Within DFT (PBEsol), LuNiCu4 (F-43m) is found to have a full-QHA αV/3 at 300 K (PBEsol) of 18.3 ppm/K and a PBEsol percentage of the other modes' thermal expansion cancelled at 300 K by phonons that stiffen on expansion of 0.0 %. Within r²SCAN+rVV10, Th2CsTe6 (Amm2, #38) is found to have a ΔEf of -1.31 eV per atom.